Q: What does PBEsol give for the (110) surface of CaGeN2 in I-42d (7.7 Å film)?
A: The conduction band minimum below the vacuum level is 2.6 eV.

Q: What does PBE+D3(BJ) give for ZrHf2S5Se in Cm?
A: The mean interlayer distance is 5.814 Å.

Task: estimate the rSCAN result for a neutral Mo vacancy (next to 6 S) in Mo2S3Se in P-3m1 (36-atom cell, from the pure elements) (remark: doubtful: it includes the strain energy of another functional's geometry).
Answer: ΔE_f 6.9 eV

Task: estimate the rev-vdW-DF2 result for a neutral Mo-on-W antisite in WMoP2Cl2 in P3m1 (under +2.25% of biaxial strain in the (0001) plane, 24-atom cell, from the pure elements) (remark: doubtful: it includes the strain energy of another functional's geometry).
Answer: ΔE_f -0.4 eV

Task: estimate the r²SCAN result for a neutral vacancy on the Se sublattice (site 1 of 2) in Pb5SnS4Se2 in P2/m (24-site supercell, all Δμ = 0 relative to the elemental phases).
Answer: ΔE_f 2.3 eV

Task: estimate the r²SCAN result for Si-site B (next to 1 C) in CSi3 in P3m1 (1/27 substitution).
Answer: a-axis length 3.372 Å, lattice constant c 5.819 Å, ⟨d_NN⟩ at the dopant site 1.709 Å and relative change in volume per atom -2.606 %

Task: estimate the PBEsol result for the (100) surface of delta′-Ti2N in I41/amd (8.2 Å film).
Answer: surface energy per unit area 2.1 J m⁻²

Q: What does PBE give for a (0 1 0) slab of FeSbS in P2_1/c (8.8 Å thin film) (remark: doubtful)?
A: The work function is 4.7 eV.

Task: estimate the r²SCAN result for a (1 1 0) slab of Cd2LaCa in Fm-3m (8.1 Å thin film).
Answer: work function 3.3 eV

Q: What does PBE give for NiLuP in F-43m?
A: The cell volume per atom is 17 Å³ per atom.

Task: estimate the PBEsol result for Ta3CN2 in Amm2.
Answer: a-axis length 2.912 Å, lattice constant b 9.153 Å, lattice constant c 5.170 Å, density 14.05 g/cm³, avg. NN distance r_NN 2.087 Å and smallest interatomic separation 2.037 Å

Task: estimate the PBE result for a (11-20) slab of HgCd2S2Se in P3m1 (8.5 Å thin film).
Answer: conduction band minimum below the vacuum level 4.6 eV